formula  space group  case  theory  remark  specific surface energy [J/m²]
vanadium oxide (VO)  P4/nmm  (0 0 1) slab, 8.9 Å thick film  PBEsol+U  doubtful: it includes the strain energy of another functional's geometry  -1.2
AgBr3  R-3m  (11-20) surface, 8.4 Å film  PET-OMat-S+D3(BJ) (machine-learned potential)  -  0.2
intermetallic MgTiAu4(1 0 1) surface  P4/mmm  12.7 Å thick film  r2SCAN+SOC  doubtful: it includes the strain energy of another functional's geometry  1.6
BiSO3F(0 1 0) surface  P2_1/m  10.6 Å thick film  DFT-LDA  doubtful: it includes the strain energy of another functional's geometry  0.5